{"compound": "TaNi4Al5", "space_group": "P4/mmm", "system": "(110) surface, 8.0 Å film", "method": "r2SCAN meta-GGA", "E_surf [J/m²]": 1.92}
{"compound": "monoclinic ZnMoF6", "space_group": "C2/m, no. 12", "system": "two-dimensional crystal, 1 monolayer", "method": "HSE06+SOC", "net magnetization [μ_B/atom]": 0.25}
{"compound": "CsTl2NbTe4", "space_group": "I-42m", "method": "HSE06 hybrid DFT", "E_form [eV per atom]": -0.60}
{"compound": "VNiGe", "space_group": "P21/m", "system": "(010) surface, 10.1 Å film", "method": "r2SCAN+rVV10", "E_surf [J/m²]": 2.40}
{"compound": "monoclinic ordered In0.8Ga0.2P0.2As0.8", "space_group": "Cm, no. 8", "method": "r2SCAN+rVV10", "hole eff. mass (directional harmonic avg.) [m_0]": 0.075}
{"compound": "Ti4Rh3", "space_group": "R-3", "system": "neutral C interstitial, 28-atom cell", "method": "r2SCAN+D3(BJ)-ATM", "DOS near E_F (about ±0.4 eV) [states/eV per atom]": 0.913}
{"compound": "monoclinic Ca2PtAu(010)", "space_group": "P2_1/m, no. 11", "system": "d_slab = 8.8 Å", "method": "DFT (PBEsol)", "E_vac − E_F [eV]": 3.14}
{"compound": "TiWCr2N2", "space_group": "P4mm", "system": "O substituting for N (next to 1 Cr, 1 Ti and 4 W), 1 in 8", "method": "r2SCAN meta-GGA", "substitution energy E_sub [eV]": -0.68}
{"compound": "tetragonal ordered W1.5Mo0.5Cr", "space_group": "P4/mmm, no. 123", "method": "r2SCAN+rVV10", "E_form [eV per atom]": 0.12}
{"compound": "hexagonal CaZnPb(11-20)", "space_group": "P6_3mc, no. 186", "system": "d_slab = 11.8 Å", "method": "r2SCAN meta-GGA", "mean nearest-neighbour (NN) spacing [Å]": 2.871, "slab thickness d between the centres of the outermost atoms [Å]": 9.973, "shortest interatomic distance [Å]": 2.764}
{"compound": "HfTa3Si2", "space_group": "Fmm2", "system": "neutral C interstitial, 36-atom cell, from the pure elements", "method": "DFT (PBEsol)", "E_f [eV]": 1.22}
{"compound": "Hf4Fe4Ir2Rh2AlIn3", "space_group": "Fmm2", "method": "r2SCAN meta-GGA", "cell volume per atom [Å³/atom]": 15.5}
{"compound": "monoclinic LaLuW3O12", "space_group": "Cc, no. 9", "method": "DFT (PBEsol)", "remark": "doubtful", "hole eff. mass (directional harmonic avg.) [m_0]": 5.158}
{"compound": "orthorhombic AuAg2", "space_group": "Fddd, no. 70", "system": "Pd substituting for Au, 1 out of 8", "method": "HISS", "DOS near E_F (about ±0.4 eV) [states/eV per atom]": 0.241}
{"compound": "cubic Ta3Fe", "space_group": "Pm-3n, no. 223", "system": "Ti substituting for Ta, 1 out of 24", "method": "r2SCAN meta-GGA", "DOS near E_F (about ±0.4 eV) [states/eV per atom]": 0.722}
{"compound": "monoclinic ordered SnMoS2.5Se1.5", "space_group": "Cm, no. 8", "system": "two-dimensional crystal, 2-layer", "method": "HISS", "remark": "doubtful", "electron affinity (EA) [eV]": 4.96}
{"compound": "hexagonal MnB2", "space_group": "P6/mmm, no. 191", "method": "DFT-LDA", "DOS near E_F (about ±0.4 eV) [states/eV per atom]": 0.302, "max. atomic spin moment m_s [μ_B]": 2.099, "measured": "ordered moment 2.6 μB (for Mn, 77 K)"}
{"compound": "rhombohedral SnGeSi12", "space_group": "R3m, no. 160", "system": "neutral Si antisite on the Sn site, 56-atom supercell, elemental reference states", "method": "MS-PBEl", "remark": "doubtful: it includes the strain energy of another functional's geometry", "E_f [eV]": -0.91}
{"compound": "tetragonal Zr3Pd5", "space_group": "P4/mmm, no. 123", "method": "DFT-LDA", "DOS near E_F (about ±0.4 eV) [states/eV per atom]": 0.620}
{"compound": "monoclinic Nb2W3Mo6", "space_group": "C2/m, no. 12", "method": "DFT (PBEsol)", "DOS near E_F (about ±0.4 eV) [states/eV per atom]": 0.540}
{"compound": "trigonal Hf3AlCN", "space_group": "P-3m1, no. 164", "system": "Si substituting for C, 1 out of 8", "method": "HSE06 hybrid DFT", "remark": "doubtful: it includes the strain energy of another functional's geometry", "substitution energy E_sub [eV]": 3.79}
{"compound": "tetragonal Ta5W(110)", "space_group": "P4/mmm, no. 123", "system": "d_slab = 9.2 Å", "method": "HSE06 hybrid DFT", "remark": "doubtful: it includes the strain energy of another functional's geometry", "E_surf [J/m²]": 2.70}
{"compound": "MoAl4", "space_group": "I4/m", "system": "(100) surface, 6.5 Å film", "method": "HSE06 hybrid DFT", "DOS near E_F (about ±0.2 eV) [states/eV per atom]": 0.392}
{"compound": "trigonal ordered K0.5Na0.5CuTe(11-20)", "space_group": "P-3m1, no. 164", "system": "d_slab = 11.0 Å", "method": "PBEsol+D3(BJ)", "calculated minimum vertical band gap [eV]": 1.214}
{"compound": "orthorhombic Ta2AuAl", "space_group": "Immm, no. 71", "method": "HSE06 hybrid DFT", "DOS near E_F (about ±0.4 eV) [states/eV per atom]": 0.434}
{"compound": "rhombohedral ordered Ca2AgIn0.5Ga0.5(11-20)", "space_group": "R-3m, no. 166", "system": "d_slab = 13.0 Å", "method": "HSE06 hybrid DFT", "calculated band gap [eV]": 0.00}
{"compound": "tetragonal Hf2MnPd9", "space_group": "P4/mmm, no. 123", "system": "Sc substituting for Hf, 1 out of 4", "method": "HSE06 hybrid DFT", "DOS near E_F (about ±0.4 eV) [states/eV per atom]": 0.342, "spin polarisation of the electronic states near the Fermi level [%]": -5.33, "net spin magnetisation per cell [μ_B]": 9.409, "max. atomic spin moment m_s [μ_B]": 4.532}
{"compound": "monoclinic ordered CdS0.75Se0.25", "space_group": "C2/m, no. 12", "system": "Br substituting for S (site 2 of 2), 1 out of 12", "method": "r2SCAN meta-GGA", "calculated max. energy gap near E_F [eV]": 0.395, "calculated E_LUMO − E_HOMO [eV]": 0.000}
{"compound": "Ga2TeSe", "space_group": "P-6m2", "system": "Sb substituting for Te, 1 in 8", "method": "rev-vdW-DF2", "calculated E_LUMO − E_HOMO [eV]": 0.000}
{"compound": "Rh3CuZn2", "system": "(010) thin film, t_film ≈ 13 Å, surface ∥ parent {110}_cubic", "method": "DFT (PBEsol)", "a-axis lattice constant [Å]": 4.193, "lattice constant b [Å]": 5.893, "mean nearest-neighbour (NN) spacing [Å]": 2.551, "out-of-plane distance between the outermost atoms [Å]": 10.85}
{"compound": "orthorhombic HfSc2Pt2Ag3", "space_group": "Amm2, no. 38", "method": "AM05", "DOS near E_F (about ±0.4 eV) [states/eV per atom]": 0.586}
{"compound": "monoclinic ordered In0.5Ga0.5Se0.875Te0.125", "space_group": "Pm, no. 6", "system": "neutral Ga antisite on the In site (site 1 of 4), 32-atom supercell, elemental reference states", "method": "r2SCAN+D3(BJ)", "E_f [eV]": -0.09}